First-principles data

| formula | space group | system | method | average transverse strain [%] |
|---|---|---|---|---|
| tetragonal ordered Al$_{0.75}$In$_{0.25}$N | #139 | -1.2% uniaxial strain parallel to [001] | DFT-PBEsol | 0.373 |